{"formula": "an antiparallel bilayer of H-MoTe2 in AbA CbC stacking", "case": "sites lettered from the bottom, anions in capitals", "xc": "rev-vdW-DF2 with spin-orbit coupling", "remark": "not checked against measurements", "calculated bandgap [eV]": 0.96}
{"formula": "wurtzite AlN with Ge on 12.5% of the cation sites and compensating vacancies on 4.17% of the cation sites", "case": "stress-free, one quasi-random Al40Ge6N48 cell, single domain", "xc": "PBEsol", "remark": "not checked against measurements", "piezoelectric coefficient e33 [C m⁻²]": 1.54, "piezoelectric coefficient e31 [C m⁻²]": -0.58, "piezoelectric coefficient e15 [C m⁻²]": -0.35, "effective e31 of a clamped film [C m⁻²]": -1.04}
{"formula": "amorphous In-Ga-Zn-O (In:Ga:Zn = 10:1:1)", "case": "Ga atom (bonded to 5 O at 1.87 to 2.06 Å), quenched structure 3, no defects", "xc": "HSE06 on r²SCAN geometries", "remark": "such values missed their lab check; a learned potential made the glass", "⁷¹Ga quadrupolar coupling constant C_Q [MHz]": 9.2}
{"formula": "gas-phase reaction Al(CH3CH(CH3)O)(CH3)2 + Si(OH)3(Si(OH)3) → Al(Si(OH)3)(CH3)2 + Si(OH)3(OCH(CH3)2)", "case": "second reactant: a molecular model of an oxygen vacancy, which is an Si-Si bond; surface modeled: silica", "xc": "ωB97X-D3(BJ)", "remark": "the pair has a much lower bound form, so the molecule may stay on the site instead", "entropy of reaction at 298 K and 1 bar [J/(mol K)]": 14.0, "ΔZPE of reaction [kJ mol⁻¹]": -0.7}
{"formula": "Zr(NMe2)4 adsorbed on Si(110), with one H on each top Si atom", "case": "0.80 intact molecules per nm²", "xc": "r²SCAN+rVV10", "shortest nonbonded H···Si distance between adsorbate H and surface Si [angstrom]": 2.91, "largest adsorption-induced change in Zr-N bond length [angstrom]": 0.011}
{"formula": "electron-impact fragmentation of SnF3 gas into the cation SnF2⁺ and the atomic anion F⁻", "xc": "ωB97M-V//ωB97X-D3(BJ)", "remark": "not checked against measurements", "0 K thermochemical threshold energy [eV]": 10.29}
{"formula": "gas-phase reaction InF3(NH2Me) → InF3 + MeNH2", "xc": "PBE0-D3(BJ)", "In-L bond length in the reactant (L = leaving ligand, bound through N) [angstrom]": 2.256, "total Wiberg-Mayer bond order to the dissociating ligand": 0.40, "relaxed force constant of the dissociating bond [N/m]": 116, "Bader fragment charge of the leaving ligand before dissociation [e]": 0.18, "bond snapping energy (electronic, unrelaxed fragments) [kJ mol⁻¹]": 173}
{"formula": "gaseous AuCl2⁺", "case": "triplet, cation of: gold dichloride", "xc": "ωB97X-D3(BJ)", "remark": "a ground state's spin is unsure", "ω_1 (harmonic, 4 modes in ascending order) [cm^-1]": 78, "ω_2 (harmonic, 4 modes in ascending order) [cm^-1]": 78, "ω_3 (harmonic, 4 modes in ascending order) [cm^-1]": 310, "ω_4 (harmonic, 4 modes in ascending order) [cm^-1]": 371}
{"formula": "electron-impact fragmentation of SiOF2 gas into the cation SiOF⁺ and the atomic anion F⁻", "xc": "B2GP-PLYP-D3(BJ)//ωB97X-D3(BJ)", "remark": "not checked against measurements", "0 K thermochemical threshold energy [eV]": 12.80}
{"formula": "rutile SnO2", "sg": "P42/mnm", "case": "interstitial H, in its lowest form at each charge", "xc": "HSE06", "remark": "not checked against measurements", "formation enthalpy change ΔH_f of the defect (q = +1, E_F = E_VBM) at -1.5% hydrostatic volumetric strain [meV]": 40, "formation enthalpy change ΔH_f of the defect (q = +1, E_F = E_VBM) at +1.5% hydrostatic volumetric strain [meV]": -41, "formation energy at -2% (001) biaxial strain relative to the unstrained crystal, charge state +1, Fermi level at the valence band maximum [meV]": 55, "formation energy at +2% (001) biaxial strain relative to the unstrained crystal, charge state +1, Fermi level at the valence band maximum [meV]": -77, "ΔE_form (-1% strain, uniaxial stress ∥ [100], q = +1, E_F at VBM, most stable orientation) [meV]": -25, "ΔE_form (+1% strain, uniaxial stress ∥ [100], q = +1, E_F at VBM, most stable orientation) [meV]": -37}
{"formula": "a-WO3 surface (4.1 OH nm⁻²) representing the native oxide of tungsten", "case": "reaction O-H* + Hf(NO3)4 → O-Hf(NO3)3* + HNO3, at a gas pressure of 10 Pa, in a 1.46 nm² simulation cell", "xc": "transition-state theory on rev-vdW-DF2//r²SCAN+rVV10", "remark": "this method missed its lab check on sticking probabilities; a higher saddle may lie on the way; an upper limit; no saddle was found; one patch of a glass that a learned potential made; the path is probably at a poor site", "log10 of the reactive sticking coefficient at 250 °C": 0.0}
{"formula": "monoclinic hafnium(IV) oxide", "sg": "P21/c", "case": "Rh(Hf) defect, total magnetization (μB): 3 for q = +2, 2 for q = +1", "xc": "HSE06", "remark": "the same atoms are lower as another defect; the spin is unsure; the host also self-traps holes; from an extrapolated curve; such barriers missed their lab check, and real ones can be far lower", "Marcus barrier height for hole trapping at the defect with charge +1 [eV]": 0.12}
{"formula": "one molybdenum atom on an unsupported 1T-phase PtSe2 monolayer with one selenium vacancy on the upper side", "case": "as adsorbed, incident from above, supercell with 47 atoms in the sheet", "xc": "HSE06+rVV10 on r²SCAN+rVV10 geometries", "E_HOMO vs. vacuum level on the side with the atom [eV]": -5.93, "absolute LUMO level on the vacuum scale, atom side [eV]": -4.59}
{"formula": "a-Si3N4 surface at coverages of 4.3 nm⁻² for NH2 and 4.3 nm⁻² for NH", "case": "Al atom (bonded to 3 C, and to N of the surface) of intact adsorbed AlMe3, coverage = 0.86/nm2", "xc": "r²SCAN on r²SCAN+rVV10 geometries", "remark": "one small patch, and a learned potential made the glass; the surface is metastable, as it has a lower form", "Bader charge on Al in the ground state [e]": 2.31, "Bader charge on Al in the core-hole state, including the charge of the hole [e]": 2.38, "gain in QTAIM electron population of the adsorbate due to the core hole (exaggerates the charge transfer)": 0.19}
{"formula": "SiH(CH3)2* dissociation into SiHCH3* and CH3* on Ru(0001)", "xc": "harmonic transition-state theory on optB88-vdW//rev-vdW-DF2", "remark": "the same calculation in rev-vdW-DF2 missed its lab check on barriers; a bond is so stretched that an adsorbate may be little more than its pieces", "log₁₀(k_−1/s⁻¹), reverse step, per site with θ = 1 for each reacting adsorbate, T = 300 °C": 5.2}
{"formula": "dicobalt hexacarbonyl tert-butylacetylene adsorbed on 4H-SiC(0001), with one H on each top Si atom", "case": "coverage 0.64 per nm², intact", "xc": "r²SCAN+rVV10", "surface distortion energy [eV]": 0.01, "adsorbate deformation energy [eV]": 0.00, "adsorbate-slab interaction energy, excluding deformation energies [eV]": -0.60, "non-local van der Waals contribution to the adsorption energy [eV]": -0.54}